Computed values

## ordered InAs0.25P0.75 (P-43m), Sb at the P position (Sb_P), ordered phase of the alloy
DD-RSH-CAM results
closest antimony–indium distance, charge state 0: 2.76 Å
off-center distance of the Sb dopant, charge state 0: 0.00 Å